Computed values

Calculations on KAlF4 (P4/mbm) with a calculation of Eu²⁺'s light (r2SCAN+U ΔSCF and a learned potential's force constants) yield a width of Eu²⁺'s emission band at 300 K of 231 meV.